{"formula": "Al1 Ca1 Cu1", "case": "thin film exposing the (100) face, about 14 Å thick (on the ordered crystal's own axes)", "xc": "LDA", "computed bandgap [eV]": 0.00}
{"formula": "orthorhombic Br1 F2 K1 Pb1", "sg": "Cmcm, #63", "case": "(110)-oriented surface, 10.8 Å film", "xc": "r2SCAN", "surface energy [J/m^2]": 0.28}